Calculated properties

Calculations on V_O + Cl near the interface of a-La2O3 on a-SiO2 (z = 1.8 Å into amorphous La2O3, with z = 0 at interface 1) with HISS (remark: one site in one model; shallow levels aren't counted; includes a wider rearrangement of the stack) yield an equilibrium charge state for EF = E_VBM of a-La2O3 of 1 e and a q(EF = E_CBM), a-La2O3 of -1 e.